First-principles data

TaV₃Cr₂Co₂ (I4mm, #107) | PBEsol | bulk modulus: 228 GPa
rock-salt LiI | PBEsol | theoretical smallest direct gap: 4.345 eV [measured: band gap 6.0 eV]